Calculated properties

Task: estimate the rSCAN result for MgNbOs₂C₄ (magnesium niobium osmium carbide) in P4mm.
Answer: density of states within about 0.2 eV of the Fermi level 0.293 states/eV per atom

Task: estimate the DFT (PBEsol) result for a sheet of InSbTe3 (+1.5% biaxial strain in its plane) (remark: doubtful).
Answer: density of states within about 0.2 eV of the Fermi level 0.081 states/eV per atom

Task: estimate the vdW-DF-cx result for HfZrN in Cmmm.
Answer: density of states within about 0.2 eV of the Fermi level 0.469 states/eV per atom

Q: What does WC give for KTiSe₂ (potassium titanium selenide) in R3m?
A: The density of states within about 0.2 eV of the Fermi level is 0.483 states/eV per atom, the mean Fermi velocity is 2.129 10⁵ m/s, the spin polarisation near the Fermi level is 39.10 % and the largest spin moment on one atom is 0.689 μB.

Task: estimate the LAK result for CsK in Pm-3m.
Answer: density of states within about 0.2 eV of the Fermi level 0.900 states/eV per atom and mean Fermi velocity 4.714 10⁵ m/s

Task: estimate the DFT (PBEsol) result for intermetallic Fe₂PtPd in Pmmm.
Answer: density of states within about 0.2 eV of the Fermi level 0.691 states/eV per atom, spin polarisation near the Fermi level -49.48 % and largest spin moment on one atom 2.969 μB

Q: What does DFT (PBEsol) give for PtSb (platinum antimonide) in P6₃/mmc (on the lattice of NiSb)?
A: The density of states within about 0.2 eV of the Fermi level is 0.303 states/eV per atom and the mean Fermi velocity is 9.307 10⁵ m/s.

Q: What does r2SCAN meta-GGA give for Hf₄Ru₂BN in P-3m1 (on the lattice of Hf4Mo2BN)?
A: The density of states within about 0.2 eV of the Fermi level is 0.702 states/eV per atom.